## Ta/InGaP2(110)
DFT-r2SCAN results
γ_int: -0.522 J/m2

## C49-TiSi2/Ga2AsSb(110)
DFT-r2SCAN results
γ_int: 0.861 J/m2

## Pt2Si/AlSb(110)
DFT-r2SCAN results
γ_int: 0.193 J/m2

## Y3Si5/InGaP2(001)
DFT-r2SCAN results
γ_int: -0.409 J/m2

## Rh/InAlP2(110)
DFT-r2SCAN results
γ_int: -1.18 J/m2

## Ti/AlGaSb2(110)
DFT-r2SCAN results
γ_int: -0.200 J/m2

## Sr5Ge3/SiGe(001)
DFT-r2SCAN results
γ_int: -0.116 J/m2

## Mo/SiGe(001)
DFT-r2SCAN results
γ_int: 1.03 J/m2

## Rh on InAlAs2(001)
DFT-r2SCAN results
γ_int: -0.392 J/m2

## Cu/BeTe(001)
DFT-r2SCAN results
γ_int: 1.20 J/m2

## Zr5Si3 on SiGe(001)
DFT-r2SCAN results
γ_int: 0.835 J/m2

## CoSi2/AlGaAs2(001)
DFT-r2SCAN results
γ_int: 1.59 J/m2

## La/CdTe(001)
DFT-r2SCAN results
γ_int: -2.86 J/m2

## Mg/InAs(110)
DFT-r2SCAN results
γ_int: -0.404 J/m2

## SrSi/Si(110)
DFT-r2SCAN results
γ_int: 0.686 J/m2

## Ti3SiC2/AlAs(001)
DFT-r2SCAN results
γ_int: -0.580 J/m2

## LaSi/ZnTe(001)
DFT-r2SCAN results
γ_int: -0.893 J/m2

## Ti5Si3/Si(110), with In segregation
DFT-r2SCAN results
γ_int: 0.831 J/m2

## Ca/InGaP2(001)
DFT-r2SCAN results
γ_int: -3.22 J/m2

## Ru on BeTe(001)
DFT-r2SCAN results
γ_int: 1.72 J/m2

## Pd/Ga2AsSb(001)
DFT-r2SCAN results
γ_int: -2.20 J/m2

## IrSi/CdTe(001)
DFT-r2SCAN results
γ_int: 1.30 J/m2

## NiGe/Si(001)
DFT-r2SCAN results
γ_int: 0.811 J/m2

## YAs/Si(001)
DFT-r2SCAN results
γ_int: 1.23 J/m2